In the lab, Bi2WO6 (Pca21) shows a density of 9.5 g/cm³.
Task: estimate the r2SCAN result for bismuth tungstate (Bi$_2$WO$_6$) (P4$_2$/mnm, #136).
Answer: density 8.83 g/cm³

Task: estimate the r2SCAN result for TlLuBeF$_6$ (P2$_1$/m, #11).
Answer: calculated band gap 5.87 eV